| Formula | Symmetry | Theory | Remark | Result |
|---|---|---|---|---|
| Al5NiCoTi | I4mm | r2SCAN | - | D_calc 4.600 g/cm3; mean NN distance 2.483 Å; mean nearest-neighbour (NN) distance of nickel for a coordination number of 12 2.564 Å; mean nearest-neighbour (NN) distance of cobalt for a coordination number of 12 2.564 Å |
| Zr5S4 | I4/m | r2SCAN | - | D_calc 5.243 g/cm3; mean NN distance 2.652 Å; lattice constant a 10.20 Å; unit-cell edge length c 3.557 Å; mean nearest-neighbour (NN) distance of sulfur for a coordination number of 6 2.678 Å |
| Ta4NbGe | Amm2 | r2SCAN | - | D_calc 14.07 g/cm3; mean NN distance 2.807 Å; lattice constant a 3.479 Å; unit-cell parameter b 4.472 Å; unit-cell edge length c 13.49 Å; mean nearest-neighbour (NN) distance of niobium for a coordination number of 8 2.838 Å |
| Zr6C3N | C2 | r2SCAN | - | D_calc 6.404 g/cm3; mean NN distance 2.275 Å; lattice constant a 5.722 Å; unit-cell parameter b 10.00 Å; unit-cell edge length c 5.720 Å; conventional unit-cell parameter β 108.9 deg |
| Bi4Ag4PbCa3 | Cm | PBEsol | - | D_calc 8.503 g/cm3; mean NN distance 2.958 Å; lattice constant a 17.43 Å; unit-cell parameter b 4.865 Å; unit-cell edge length c 8.374 Å; conventional unit-cell parameter β 118.7 deg |
| Ta2CuO6 | P-1 | PBEsol | doubtful: the cells may differ in a second way, such as a distortion that only some of them made, so their differences needn't come from the stated change | D_calc 7.736 g/cm3 |
| HfZr2Fe2Co7 | C2 | r2SCAN | - | D_calc 9.098 g/cm3; mean NN distance 2.480 Å; lattice constant a 8.526 Å; unit-cell parameter b 4.736 Å; unit-cell edge length c 8.525 Å; conventional unit-cell parameter β 110.2 deg |
| Cu2Au2NiCo3N2 | Fmmm | r2SCAN | - | D_calc 11.36 g/cm3; mean NN distance 2.068 Å; lattice constant a 7.544 Å; unit-cell parameter b 7.548 Å; unit-cell edge length c 8.053 Å; mean nearest-neighbour (NN) distance of nickel for a coordination number of 2 1.886 Å |
| ZrRb2Sb2 | Ibam | HSE06 | - | D_calc 3.812 g/cm3; mean NN distance 3.186 Å; lattice constant a 8.055 Å; unit-cell parameter b 15.01 Å; unit-cell edge length c 7.286 Å; mean nearest-neighbour (NN) distance of zirconium for a coordination number of 4 2.815 Å |
| Ge4Sn | C2/m | r2SCAN | - | D_calc 5.413 g/cm3; mean NN distance 2.490 Å; lattice constant a 13.69 Å; unit-cell parameter b 4.139 Å; unit-cell edge length c 10.16 Å; conventional unit-cell parameter β 119.3 deg |
| ZrHfGe | P-62m | r2SCAN | - | D_calc 9.538 g/cm3; mean NN distance 2.791 Å; lattice constant a 7.411 Å; unit-cell edge length c 3.760 Å; mean nearest-neighbour (NN) distance of zirconium for a coordination number of 4 2.736 Å |
| Rh7PdMo | Imm2 | r2SCAN | - | D_calc 12.16 g/cm3; mean NN distance 2.643 Å; lattice constant a 3.820 Å; unit-cell parameter b 8.120 Å; unit-cell edge length c 8.123 Å; mean nearest-neighbour (NN) distance of palladium for a coordination number of 12 2.735 Å |